Relaxed structures from a DFT study of these cases:
- (cyclopentadienyl)tris(dimethylamido)zirconium adsorbed on a full inhibitor layer of (dimethylamino)trimethylsilane (bound by SiMe3(NMe2) + H* → SiC3H9* + C2H7N; 2.5 per nm²) on amorphous HfO2 with 6.7 OH per nm²
- the reaction O-H* + ZrCp(NMe2)3 → O-Zr(C5H5)(NMe2)2* + HNMe2 (ZrCp(NMe2)3 = (cyclopentadienyl)tris(dimethylamido)zirconium) at a full inhibitor layer of (dimethylamino)trimethylsilane (bound by SiMe3(NMe2) + H* → SiC3H9* + C2H7N; 2.5 per nm²) on amorphous HfO2 with 6.7 OH per nm²
- the reaction O-[C3H9Si]* + ZrCp(NMe2)3 → O-Zr(C5H5)(NMe2)2* + [C3H9Si]NMe2 (ZrCp(NMe2)3 = (cyclopentadienyl)tris(dimethylamido)zirconium) at a full inhibitor layer of (dimethylamino)trimethylsilane (bound by SiMe3(NMe2) + H* → SiC3H9* + C2H7N; 2.5 per nm²) on amorphous HfO2 with 6.7 OH per nm²
- (cyclopentadienyl)tris(dimethylamido)zirconium adsorbed on a full inhibitor layer of (dimethylamino)trimethylsilane (bound by SiMe3(NMe2) + H* → SiC3H9* + C2H7N; 2.5 per nm²), less one molecule per cell, on amorphous HfO2 with 6.7 OH per nm²
- the reaction O-H* + ZrCp(NMe2)3 → O-Zr(C5H5)(NMe2)2* + HNMe2 (ZrCp(NMe2)3 = (cyclopentadienyl)tris(dimethylamido)zirconium) at a full inhibitor layer of (dimethylamino)trimethylsilane (bound by SiMe3(NMe2) + H* → SiC3H9* + C2H7N; 2.5 per nm²), less one molecule per cell, on amorphous HfO2 with 6.7 OH per nm²
- the reaction O-[C3H9Si]* + ZrCp(NMe2)3 → O-Zr(C5H5)(NMe2)2* + [C3H9Si]NMe2 (ZrCp(NMe2)3 = (cyclopentadienyl)tris(dimethylamido)zirconium) at a full inhibitor layer of (dimethylamino)trimethylsilane (bound by SiMe3(NMe2) + H* → SiC3H9* + C2H7N; 2.5 per nm²), less one molecule per cell, on amorphous HfO2 with 6.7 OH per nm²

They can include metastable forms and reference structures, such as a clean host or a free molecule. Learned potentials proposed many of the starting structures, and made any amorphous part.

A slab (C18H54Hf28N2O63Si3Zr), relaxed in r2SCAN+rVV10 with the first 49 atoms held:
169
Lattice="11.0452 0 0 -0.3012 10.8186 0 0 0 32.5" pbc="T T F"
H 3.936 6.808 6
O 4.147 7.473 6.655
H 0.503 1.544 7.021
H 2.618 3.776 7.005
O 1.034 0.885 7.479
O 1.971 3.436 7.627
H 6.892 8.544 7.691
O 1.544 9.102 7.869
O 9.528 8.735 8.066
Hf 3.057 7.979 8.209
H 4.377 10.627 8.22
O 2.018 6.307 8.3
O 4.565 9.685 8.312
O 6.901 8.257 8.61
Hf -0.088 9.996 8.559
O 10.165 4.413 8.75
Hf 2.333 1.742 8.914
O 4.261 1.958 8.916
Hf 1.026 4.792 8.981
H 6.879 6.044 8.958
O 9.872 0.572 9.287
O 6.962 5.309 9.578
O 7.571 2.533 9.751
Hf 8.725 8.243 9.782
O 1.72 0.124 9.932
Hf 5.617 9.168 10.042
O 1.548 3.061 10.13
Hf 8.717 4.309 10.109
O 3.958 7.954 10.117
Hf 5.618 2.347 10.356
O 9.403 6.454 10.389
O 10.53 9.066 10.431
O 5.564 0.263 10.567
Hf 8.797 1.012 10.78
O 7.66 9.826 10.836
O 0.983 5.385 10.872
O 5.046 4.194 10.951
O 6.887 7.56 10.973
O 9.74 2.813 11.216
Hf 6.206 5.764 11.69
O 1.466 8.172 11.661
Hf 0.733 10.249 11.7
Hf -0.152 6.857 11.828
Hf 0.517 3.438 11.92
O 7.726 4.499 11.956
O 4.279 2.079 12.061
O 6.846 1.814 12.203
Hf 3.387 7.977 12.179
O 5.192 9.052 12.168
O 9.961 0.169 12.256
O 0.994 1.502 12.356
O 4.135 6.121 12.367
Hf 5.185 0.309 12.643
O 10.303 5.044 12.621
O 2.79 10.178 12.566
Hf 4.015 3.95 12.754
O 9.403 8.094 12.764
Hf 7.357 8.712 12.763
O 2.048 4.097 13.217
O 6.725 6.909 13.47
O 5.767 4.356 13.564
O 6.612 10.443 13.576
Hf 7.404 3.152 13.655
O 0.441 9.894 13.726
O 0.395 6.901 13.924
Hf 10.718 1.042 13.973
O 10.954 3.122 14.236
O 8.796 1.72 14.302
O 3.025 8.132 14.253
O 4.362 0.348 14.496
Hf 10.291 5.148 14.595
Hf 10.108 8.588 14.714
Hf 2.275 10.136 14.72
O 3.812 3.1 14.757
O 8.343 4.659 14.814
O 7.991 8.778 14.796
O 1.54 1.18 15.032
O 6.402 1.968 15.112
Hf 1.818 3.214 15.128
Hf 7.899 0.128 15.227
H 5.667 4.833 15.242
Hf 7.42 6.622 15.368
Hf 1.901 6.97 15.432
O 9.632 10.532 15.389
O 9.496 6.816 15.609
O 0.973 5.021 15.725
O 1.005 8.66 15.908
Hf 4.611 1.726 15.973
O 5.908 5.325 16.058
O 3.28 6.213 16.617
O 3.224 10.755 16.643
O 6.816 7.698 16.879
O 7.082 0.141 17.025
O 2.713 2.777 17.024
H 0.241 0.664 17.243
H 6.238 3.176 17.409
O 5.284 3.066 17.53
H 2.71 10.666 17.452
H 6.359 7.247 17.61
Hf 4.409 5.053 17.721
H 10.815 3.412 17.875
H 9.54 9.805 17.869
H 0.799 6.746 18.043
C 0.857 0.667 18.143
H 8.343 4.453 18.089
H 3.141 8.124 18.188
H 1.064 10.519 18.185
H 8.85 6.138 18.265
H 8.48 8.451 18.267
Si 1.853 2.235 18.369
C 8.767 9.46 18.559
Si 7.299 10.608 18.556
H 8.998 1.82 18.702
C 0.522 3.502 18.668
H 0.887 4.526 18.664
O 5.777 6.043 18.732
C 8.508 5.257 18.816
C 1.125 7.407 18.835
C 2.343 8.123 18.917
H 0.172 0.662 19
H 5.571 8.931 19.139
C 8.172 1.411 19.292
H 7.373 2.151 19.303
O 3.287 5.028 19.347
H 3.784 1.106 19.351
H 4.997 10.583 19.403
H 9.328 4.937 19.464
C 5.856 9.917 19.514
H 0 3.313 19.608
H 9.229 9.434 19.55
C 3.08 1.857 19.72
Si 6.965 5.636 19.804
H 3.656 2.722 20.043
C 0.387 7.657 20.014
H 5.966 3.369 20.153
H 10.461 7.243 20.237
C 2.356 8.802 20.155
H 8.527 1.298 20.32
H 7.723 7.901 20.512
H 3.16 9.429 20.505
H 2.57 1.415 20.58
Zr 2.438 6.285 20.649
H 6.075 9.826 20.58
C 6.409 4.145 20.781
C 1.149 8.517 20.835
C 7.288 7.026 20.995
H 7.238 3.695 21.332
H 2.252 3.556 21.458
H 5.65 4.448 21.502
H 6.345 7.322 21.461
H 0.554 3.173 21.713
N 1.025 5.241 21.76
H 7.971 6.696 21.784
H 0.875 8.873 21.818
C 1.364 3.856 22.017
H 9.99 5.019 22.077
N 3.774 6.858 22.147
H 4.027 8.947 22.216
H 10.63 6.649 22.364
H 3.77 4.773 22.535
C 10.857 5.588 22.457
C 4.127 8.069 22.85
C 4.021 5.723 23.019
H 1.559 3.671 23.085
H 5.168 8.036 23.205
H 5.084 5.658 23.3
H -0.11 5.361 23.532
H 3.499 8.221 23.744
H 3.432 5.779 23.949

A slab (C9H38Hf28O63Si3), relaxed in r2SCAN+rVV10 with the first 49 atoms held:
141
Lattice="11.0452 0 0 -0.3012 10.8186 0 0 0 30" pbc="T T F"
H 3.936 6.808 6
O 4.147 7.473 6.655
H 0.503 1.544 7.021
H 2.618 3.776 7.005
O 1.034 0.885 7.479
O 1.971 3.436 7.627
H 6.892 8.544 7.691
O 1.544 9.102 7.87
O 9.528 8.735 8.066
Hf 3.057 7.979 8.209
H 4.377 10.627 8.22
O 2.018 6.307 8.3
O 4.565 9.685 8.312
O 6.901 8.257 8.61
Hf -0.088 9.996 8.559
O 10.165 4.413 8.75
Hf 2.333 1.742 8.914
O 4.261 1.958 8.916
Hf 1.026 4.792 8.981
H 6.879 6.044 8.958
O 9.872 0.572 9.287
O 6.962 5.309 9.578
O 7.571 2.533 9.751
Hf 8.725 8.243 9.782
O 1.72 0.124 9.932
Hf 5.617 9.168 10.042
O 1.548 3.061 10.13
Hf 8.717 4.309 10.109
O 3.958 7.954 10.117
Hf 5.618 2.347 10.356
O 9.403 6.454 10.389
O 10.53 9.066 10.431
O 5.564 0.263 10.567
Hf 8.797 1.012 10.78
O 7.66 9.826 10.836
O 0.983 5.385 10.872
O 5.046 4.194 10.951
O 6.887 7.56 10.973
O 9.74 2.813 11.216
Hf 6.206 5.764 11.69
O 1.466 8.172 11.661
Hf 0.733 10.249 11.7
Hf -0.152 6.857 11.828
Hf 0.517 3.438 11.92
O 7.726 4.499 11.956
O 4.279 2.079 12.061
O 6.846 1.814 12.203
Hf 3.387 7.977 12.179
O 5.192 9.052 12.168
O 9.969 0.182 12.263
O 4.182 6.125 12.348
O 1 1.495 12.353
Hf 5.173 0.304 12.636
O 10.288 5.047 12.602
O 2.786 10.191 12.568
Hf 7.388 8.704 12.742
Hf 4.04 3.955 12.815
O 9.405 8.109 12.789
O 2.07 4.014 13.153
O 6.758 6.888 13.474
O 6.714 10.473 13.463
Hf 7.487 3.153 13.583
O 5.805 4.311 13.606
O 0.444 9.916 13.735
O 0.365 6.894 13.934
Hf 10.794 1.075 13.999
O -0.058 3.167 14.214
O 2.989 8.098 14.243
O 8.863 1.751 14.29
Hf 10.215 5.168 14.587
O 4.214 10.813 14.551
O 3.853 2.778 14.827
O 8.287 4.679 14.832
Hf 10.136 8.608 14.75
O 7.934 8.79 14.839
Hf 2.255 10.066 14.759
O 6.494 1.876 14.954
H 5.785 4.808 15.009
Hf 7.904 0.164 15.129
O 1.549 1.245 15.095
Hf 1.867 3.359 15.116
O 3.216 5.221 15.161
Hf 7.38 6.686 15.373
Hf 1.901 6.814 15.393
O 9.617 10.542 15.404
O 9.424 6.854 15.621
O 0.753 5.051 15.805
Hf 4.826 1.451 15.911
O 5.886 5.253 15.923
O 0.986 8.641 15.871
O 3.1 10.794 16.68
O 6.712 0.137 16.841
O 6.41 7.645 16.823
H 6.315 8.602 16.793
Hf 4.179 4.862 16.959
O 2.527 3.449 17.195
O 2.893 6.586 17.244
H 2.748 0.145 17.366
O 5.119 2.923 17.427
H 0.722 1.007 17.552
H 6.032 3.061 17.702
H 8.681 2.165 17.828
H 10.467 4.043 17.966
H 7.709 4.801 17.956
H 3.041 7.154 18.002
H 9.124 9.94 18.091
Si 7.242 0.209 18.422
H 8.083 6.469 18.388
H 7.886 8.719 18.418
C 1.047 1.336 18.544
Si 1.656 3.108 18.582
H 0.467 5.286 18.635
C 8.099 1.855 18.703
C 0.182 4.236 18.726
O 4.874 5.487 18.693
C 8.235 9.715 18.69
C 7.769 5.505 18.793
H 1.799 0.636 18.924
H 7.431 2.675 18.968
H 0.188 1.241 19.215
H 4.848 9.993 19.243
H 5.098 0.935 19.376
C 5.736 0.056 19.507
H 8.806 1.768 19.534
H 8.565 5.15 19.451
H 10.762 4.088 19.705
Si 6.138 5.671 19.71
H 8.546 9.695 19.739
H 6.052 8.121 19.768
H 3.662 2.744 19.996
C 2.75 3.341 20.067
H 3.053 4.382 20.192
C 6.05 7.343 20.53
H 6.031 3.34 20.631
H 5.697 10.805 20.565
H 2.212 3.031 20.967
C 6.061 4.352 21.042
H 5.138 7.447 21.124
H 6.902 7.517 21.192
H 6.936 4.419 21.694
H 5.172 4.472 21.665

A slab (C20H61Hf28N3O63Si3Zr), relaxed in r2SCAN+rVV10 with the first 49 atoms held:
179
Lattice="11.0452 0 0 -0.3012 10.8186 0 0 0 32.5" pbc="T T F"
H 3.936 6.808 6
O 4.147 7.473 6.655
H 0.503 1.544 7.021
H 2.618 3.776 7.005
O 1.034 0.885 7.479
O 1.971 3.436 7.627
H 6.892 8.544 7.691
O 1.544 9.102 7.869
O 9.528 8.735 8.066
Hf 3.057 7.979 8.209
H 4.377 10.627 8.22
O 2.018 6.307 8.3
O 4.565 9.685 8.312
O 6.901 8.257 8.61
Hf -0.088 9.996 8.559
O 10.165 4.413 8.75
Hf 2.333 1.742 8.914
O 4.261 1.958 8.916
Hf 1.026 4.792 8.981
H 6.879 6.044 8.958
O 9.872 0.572 9.287
O 6.962 5.309 9.578
O 7.571 2.533 9.751
Hf 8.725 8.243 9.782
O 1.72 0.124 9.932
Hf 5.617 9.168 10.042
O 1.548 3.061 10.13
Hf 8.717 4.309 10.109
O 3.958 7.954 10.117
Hf 5.618 2.347 10.356
O 9.403 6.454 10.389
O 10.53 9.066 10.431
O 5.564 0.263 10.567
Hf 8.797 1.012 10.78
O 7.66 9.826 10.836
O 0.983 5.385 10.872
O 5.046 4.194 10.951
O 6.887 7.56 10.973
O 9.74 2.813 11.216
Hf 6.206 5.764 11.69
O 1.466 8.172 11.661
Hf 0.733 10.249 11.7
Hf -0.152 6.857 11.828
Hf 0.517 3.438 11.92
O 7.726 4.499 11.956
O 4.279 2.079 12.061
O 6.846 1.814 12.203
Hf 3.387 7.977 12.179
O 5.192 9.052 12.168
O 9.987 0.18 12.247
O 1.006 1.506 12.353
O 4.188 6.126 12.365
Hf 5.166 0.303 12.634
O 10.297 5.045 12.624
O 2.792 10.2 12.569
Hf 7.388 8.701 12.739
Hf 4.045 3.939 12.828
O 9.402 8.11 12.785
O 2.071 4.029 13.154
O 6.719 10.473 13.445
O 6.763 6.88 13.479
Hf 7.479 3.169 13.59
O 5.796 4.315 13.653
O 0.452 9.909 13.728
O 0.369 6.903 13.936
Hf 10.8 1.079 13.988
O 8.867 1.762 14.246
O 2.992 8.095 14.217
O -0.047 3.174 14.266
Hf 10.226 5.184 14.617
O 4.232 10.817 14.552
Hf 10.145 8.601 14.742
O 3.848 2.72 14.759
O 8.281 4.7 14.839
O 7.932 8.786 14.841
Hf 2.26 10.092 14.756
O 6.518 1.879 15.004
Hf 7.904 0.174 15.101
O 1.567 1.215 15.072
Hf 1.878 3.363 15.126
H 5.775 4.793 15.171
O 3.172 5.098 15.263
Hf 7.354 6.713 15.378
Hf 1.956 6.847 15.403
O 9.621 10.544 15.362
O 9.401 6.869 15.632
Hf 4.811 1.472 15.912
O 0.763 5.1 15.86
O 0.993 8.633 15.872
O 5.877 5.274 16.056
O 6.157 7.751 16.659
H 6.251 8.712 16.711
O 3.142 10.778 16.672
O 6.744 0.015 16.834
O 3.418 6.949 16.91
H 4.233 7.496 16.853
H 9.376 1.761 17.069
Hf 4.13 4.88 17.078
O 2.57 3.298 17.189
H 0.642 0.732 17.252
H 7.953 2.739 17.347
H 2.837 0.038 17.414
O 5.162 2.961 17.433
H 6.094 3.109 17.633
H 9.491 10.002 17.738
C 8.565 1.944 17.783
H 10.596 3.686 17.797
Si 7.657 0.353 18.187
H 8.375 4.88 18.171
H 7.102 6.127 18.15
H 8.241 8.849 18.207
C 0.958 0.992 18.263
C 8.646 9.842 18.41
Si 1.676 2.71 18.484
H 1.212 6.758 18.547
H 8.775 6.543 18.592
H 1.599 0.194 18.65
H 9.044 2.344 18.677
C 0.199 3.817 18.666
H 0.421 4.876 18.741
C 7.998 5.777 18.668
H 3.474 8.202 18.677
H 0.07 0.961 18.902
O 4.224 5.42 18.989
H 4.44 9.629 19.058
H 6.582 8.011 19.405
C 3.627 8.988 19.419
H 2.701 9.579 19.426
H 9.039 9.832 19.429
H 0.269 9.009 19.538
H 5.817 1.268 19.598
H 10.673 3.527 19.552
C 1.1 6.975 19.601
C 6.621 0.54 19.712
H 3.471 1.755 19.859
C 2.781 2.598 19.971
H 5.831 3.69 20.047
H 5.882 10.403 19.984
H 3.378 3.499 20.096
C 0.591 8.159 20.124
H 7.458 3.013 20.156
H 7.249 0.857 20.548
Si 7.596 5.401 20.451
C 6.873 7.978 20.455
H 7.953 8.156 20.536
C 6.776 3.746 20.591
H 1.575 5.051 20.652
C 1.487 6.133 20.693
Zr 3.91 6.386 20.709
N 3.868 8.428 20.735
H 2.199 2.428 20.881
H 6.352 8.774 20.984
H 9.83 4.634 21.093
N 6.489 6.685 21.056
C 9.142 5.387 21.482
H 9.689 6.333 21.454
C 0.627 8.078 21.536
H 6.606 3.447 21.626
H 4.462 10.25 21.633
C 3.75 9.423 21.773
H 2.739 9.854 21.784
C 1.164 6.844 21.893
H 4.39 3.318 21.951
H 0.304 8.85 22.224
H 8.943 5.136 22.526
N 3.999 5.318 22.483
C 6.633 6.829 22.52
C 4.197 3.93 22.828
H 7.626 7.213 22.784
H 3.938 8.996 22.76
H 1.239 6.447 22.893
H 5.89 7.536 22.896
H 6.476 5.873 23.016
H 3.313 3.517 23.338
H 5.047 3.805 23.52
H 3.513 7.125 23.462
C 3.741 6.08 23.687
H 2.877 5.68 24.238
H 4.601 6.062 24.375

A slab (C15H46Hf28N2O63Si2Zr), relaxed in r2SCAN+rVV10 with the first 49 atoms held:
157
Lattice="11.0452 0 0 -0.3012 10.8186 0 0 0 32.5" pbc="T T F"
H 3.936 6.808 6
O 4.147 7.473 6.655
H 0.503 1.544 7.021
H 2.618 3.776 7.005
O 1.034 0.885 7.479
O 1.971 3.436 7.627
H 6.892 8.544 7.691
O 1.544 9.102 7.869
O 9.528 8.735 8.066
Hf 3.057 7.979 8.209
H 4.377 10.627 8.22
O 2.018 6.307 8.3
O 4.565 9.685 8.312
O 6.901 8.257 8.61
Hf -0.088 9.996 8.559
O 10.165 4.413 8.75
Hf 2.333 1.742 8.914
O 4.261 1.958 8.916
Hf 1.026 4.792 8.981
H 6.879 6.044 8.958
O 9.872 0.572 9.287
O 6.962 5.309 9.578
O 7.571 2.533 9.751
Hf 8.725 8.243 9.782
O 1.72 0.124 9.932
Hf 5.617 9.168 10.042
O 1.548 3.061 10.13
Hf 8.717 4.309 10.109
O 3.958 7.954 10.117
Hf 5.618 2.347 10.356
O 9.403 6.454 10.389
O 10.53 9.066 10.431
O 5.564 0.263 10.567
Hf 8.797 1.012 10.78
O 7.66 9.826 10.836
O 0.983 5.385 10.872
O 5.046 4.194 10.951
O 6.887 7.56 10.973
O 9.74 2.813 11.216
Hf 6.206 5.764 11.69
O 1.466 8.172 11.661
Hf 0.733 10.249 11.7
Hf -0.152 6.857 11.828
Hf 0.517 3.438 11.92
O 7.726 4.499 11.956
O 4.279 2.079 12.061
O 6.846 1.814 12.203
Hf 3.387 7.977 12.179
O 5.192 9.052 12.168
O 9.983 0.177 12.25
O 1.007 1.498 12.349
O 4.18 6.128 12.35
Hf 5.172 0.304 12.644
O 10.286 5.045 12.606
O 2.793 10.194 12.581
Hf 7.384 8.701 12.745
Hf 4.037 3.952 12.813
O 9.409 8.109 12.794
O 2.064 4.034 13.155
O 6.756 6.895 13.475
O 6.708 10.466 13.469
Hf 7.473 3.16 13.581
O 5.798 4.326 13.616
O 0.452 9.913 13.732
O 0.373 6.878 13.932
Hf 10.793 1.073 13.985
O -0.056 3.16 14.215
O 2.993 8.094 14.246
O 8.856 1.75 14.26
Hf 10.22 5.153 14.595
O 4.225 10.817 14.571
O 3.843 2.763 14.746
Hf 10.143 8.613 14.747
O 8.283 4.687 14.845
O 7.935 8.787 14.849
Hf 2.262 10.072 14.763
O 6.479 1.872 14.941
H 5.758 4.883 15.032
Hf 7.899 0.178 15.132
O 1.554 1.238 15.082
Hf 1.871 3.358 15.112
O 3.201 5.207 15.196
Hf 7.418 6.707 15.383
Hf 1.895 6.812 15.383
O 9.618 10.546 15.384
O 9.457 6.852 15.621
O 0.745 5.022 15.839
Hf 4.795 1.503 15.9
O 5.863 5.35 15.933
O 0.985 8.643 15.869
O 3.403 0.008 16.693
O 6.844 0.234 16.933
H 9.507 1.993 16.907
Hf 4.181 4.902 17.001
O 6.637 7.585 16.982
H 8.1 3.007 17.125
H 6.659 8.535 17.129
O 2.654 3.334 17.16
O 2.874 6.63 17.227
H 0.531 1.156 17.309
O 5.239 3.022 17.327
H 2.744 0.158 17.377
H 6.174 3.205 17.472
C 8.725 2.258 17.624
H 9.332 10.007 17.931
H 2.839 7.132 18.043
Si 7.747 0.765 18.235
C 0.852 1.322 18.338
H 9.219 2.757 18.462
Si 1.98 2.798 18.599
H 0.25 4.546 18.608
H 8.581 5.082 18.641
H 4.485 8.172 18.631
H 1.33 0.398 18.682
H 7.567 6.531 18.748
C 8.591 10.188 18.714
O 4.629 5.437 18.839
H 8.036 9.258 18.875
H 5.471 9.587 18.871
H 11.003 1.434 18.953
H 3.79 1.283 19.266
C 1.026 4.231 19.312
C 8.202 5.855 19.331
C 4.9 8.817 19.407
H 1.677 5.093 19.482
H 6.384 2.37 19.568
H 9.136 10.408 19.636
C 6.763 1.356 19.707
C 3.343 2.179 19.706
H 9.072 6.439 19.671
H 4.142 2.902 19.854
H 4.074 9.337 19.928
H 5.926 0.715 19.978
H 0.545 3.975 20.26
N 5.731 8.055 20.311
N 7.476 5.27 20.448
Zr 5.539 6 20.491
H 7.446 1.38 20.563
H 8.779 3.619 20.592
H 2.94 1.892 20.682
H 7.013 9.644 20.857
C 8.329 4.405 21.22
H 2.992 4.238 21.26
C 6.361 8.887 21.309
H 9.167 4.958 21.676
C 3.729 4.783 21.824
H 5.623 9.429 21.928
H 7.775 3.908 22.017
H 2.823 6.813 21.958
H 6.981 8.285 21.978
H 5.331 3.273 22.163
C 3.64 6.144 22.19
C 4.961 4.28 22.297
C 4.804 6.477 22.921
C 5.623 5.333 22.981
H 5.034 7.447 23.335
H 6.589 5.274 23.459

A slab (C17H53Hf28N3O63Si2Zr), relaxed in r2SCAN+rVV10 with the first 49 atoms held:
167
Lattice="11.0452 0 0 -0.3012 10.8186 0 0 0 32.5" pbc="T T F"
H 3.936 6.808 6
O 4.147 7.473 6.655
H 0.503 1.544 7.021
H 2.618 3.776 7.005
O 1.034 0.885 7.479
O 1.971 3.436 7.627
H 6.892 8.544 7.691
O 1.544 9.102 7.869
O 9.528 8.735 8.066
Hf 3.057 7.979 8.209
H 4.377 10.627 8.22
O 2.018 6.307 8.3
O 4.565 9.685 8.312
O 6.901 8.257 8.61
Hf -0.088 9.996 8.559
O 10.165 4.413 8.75
Hf 2.333 1.742 8.914
O 4.261 1.958 8.916
Hf 1.026 4.792 8.981
H 6.879 6.044 8.958
O 9.872 0.572 9.287
O 6.962 5.309 9.578
O 7.571 2.533 9.751
Hf 8.725 8.243 9.782
O 1.72 0.124 9.932
Hf 5.617 9.168 10.042
O 1.548 3.061 10.13
Hf 8.717 4.309 10.109
O 3.958 7.954 10.117
Hf 5.618 2.347 10.356
O 9.403 6.454 10.389
O 10.53 9.066 10.431
O 5.564 0.263 10.567
Hf 8.797 1.012 10.78
O 7.66 9.826 10.836
O 0.983 5.385 10.872
O 5.046 4.194 10.951
O 6.887 7.56 10.973
O 9.74 2.813 11.216
Hf 6.206 5.764 11.69
O 1.466 8.172 11.661
Hf 0.733 10.249 11.7
Hf -0.152 6.857 11.828
Hf 0.517 3.438 11.92
O 7.726 4.499 11.956
O 4.279 2.079 12.061
O 6.846 1.814 12.203
Hf 3.387 7.977 12.179
O 5.192 9.052 12.168
O 9.958 0.166 12.263
O 0.985 1.481 12.339
O 4.178 6.113 12.341
O 2.793 10.178 12.543
Hf 5.154 0.299 12.631
O 10.296 5.039 12.597
Hf 7.391 8.706 12.736
Hf 4.039 3.989 12.796
O 9.407 8.095 12.782
O 2.091 3.896 13.158
O 6.747 6.889 13.466
O 6.697 10.465 13.475
Hf 7.484 3.134 13.606
O 5.79 4.273 13.625
O 0.451 9.907 13.729
O 0.374 6.882 13.92
Hf 10.795 1.071 13.99
O -0.062 3.162 14.226
O 3.009 8.106 14.235
O 8.869 1.74 14.255
O 4.439 0.115 14.525
Hf 10.22 5.16 14.582
Hf 10.156 8.598 14.747
O 8.277 4.706 14.807
O 7.957 8.777 14.822
Hf 2.25 10.078 14.758
H 5.803 4.871 14.972
O 3.203 5.191 15.049
Hf 7.917 0.141 15.126
O 1.575 1.229 15.074
O 6.57 1.87 15.081
O 3.914 2.843 15.19
Hf 1.865 3.339 15.154
Hf 7.405 6.707 15.358
Hf 1.927 6.8 15.376
O 9.637 10.533 15.392
O 9.44 6.847 15.63
O 0.747 5.063 15.808
O 5.883 5.32 15.892
O 0.989 8.617 15.862
Hf 4.922 1.333 16.054
O 3.11 10.682 16.704
O 6.233 10.679 16.665
Hf 4.18 4.669 16.837
O 6.491 7.783 16.816
H 6.129 9.722 16.865
O 3.018 6.527 17.138
O 2.392 3.559 17.233
H 0.062 1.66 17.255
H 5.808 7.312 17.307
H 10.202 3.177 17.461
H 9.023 9.333 17.525
H 2.514 10.715 17.458
O 5.051 2.778 17.577
C 10.891 2.479 17.947
H 0.253 10.322 17.909
H 3.065 6.94 18.003
H 5.537 2.8 18.406
H 7.908 6.143 18.372
H 9.592 7.917 18.429
H 8.046 1.441 18.473
Si 1.396 3.34 18.54
C 9.129 8.91 18.536
H 7.69 4.398 18.583
O 4.834 5.354 18.587
H 0.443 5.622 18.609
H 10.369 2.036 18.801
H 8.117 8.751 18.927
H 0.729 8.935 18.883
C 0.222 9.912 18.93
C 7.639 5.365 19.092
H 2.79 1.421 19.289
C 0.948 4.97 19.327
H 5.735 8.104 19.384
N 9.91 9.768 19.402
H 6.123 10.334 19.377
C 7.733 1.309 19.498
H 0.785 10.569 19.594
H 1.835 5.486 19.704
C 2.329 2.29 19.767
Si 5.916 5.673 19.767
H 8.401 5.376 19.875
C 6.885 0.284 19.978
H 3.133 2.866 20.233
H 0.274 4.811 20.175
C 5.71 7.464 20.271
H 1.663 1.928 20.555
C 8.136 2.09 20.605
H 8.792 2.946 20.563
H 4.744 7.615 20.763
H 9.592 7.502 20.914
H 6.492 7.822 20.947
H 5.653 3.509 20.979
Zr 8.884 10.57 20.983
C 5.568 4.569 21.232
C 6.742 0.45 21.378
H 4.558 4.746 21.611
C 7.513 1.567 21.765
H 8.329 6.773 21.925
C 9.112 7.549 21.893
N 10.623 0.784 22.047
H 0.209 9.705 21.972
H 5.851 10.639 22.028
H 6.268 4.759 22.051
N 8.572 8.868 22.143
H 1.622 0.241 22.198
H 10.01 2.759 22.41
H 0.713 2.506 22.506
C 0.323 10.678 22.462
C 10.778 2.052 22.719
H 9.861 7.269 22.653
H 7.621 1.951 22.769
H 7.004 8.249 23.434
C 7.892 8.904 23.42
H 0.308 10.504 23.548
H 7.562 9.917 23.664
H 10.716 1.939 23.813
H 8.55 8.569 24.236
